Calculated properties

Formula & Symmetry & Functional & Re(ε) at 633 nm & Imaginary part of the dielectric constant at a wavelength of 633 nm \\
\hline
orthorhombic AgCuSn2Te4 & Fmm2 & r2SCAN+rVV10 & 7.6 & 6.9 \\
tetragonal Zr2Co2Au & P4/mbm & DFT-r2SCAN & 6.3 & 25 \\
tetragonal Sc4Co3Ga & P4/mmm & DFT-r2SCAN & 7.4 & 12 \\
Nb13W3 & Amm2 & DFT-r2SCAN & -2.5 & 23 \\
tetragonal Y2Ru & I4/mcm & DFT-r2SCAN & 3.6 & 17 \\
tetragonal ZrTaGe2Sb2 & P4mm & DFT-r2SCAN & 20 & 19 \\
Y8Ga3Se4S & R-3m & DFT-r2SCAN & 1.4 & 9.1 \\
tetragonal Ru2GaP & P4/mmm & DFT-r2SCAN & 13 & 14 \\
hexagonal Sc6PdSb2 & P-62m & DFT-r2SCAN & 1.3 & 11 \\
monoclinic Au7Zn2Ga2 & C2/m & DFT-r2SCAN & -14 & 22 \\
cubic TiVMoMn & F-43m & DFT-r2SCAN & 4.0 & 25 \\
LuPt2B & P6222 & DFT-r2SCAN & 5.7 & 17 \\
In8Ga3Bi2 & C2/m & DFT-r2SCAN & -33 & 25 \\
GaAlSn & P21/m & DFT-r2SCAN & -42 & 27 \\
trigonal Ca2Pd12Si7 & P-3 & DFT-r2SCAN & -3.9 & 17 \\
ScHf5Zr3 & P63/mcm & DFT-r2SCAN & 4.0 & 20 \\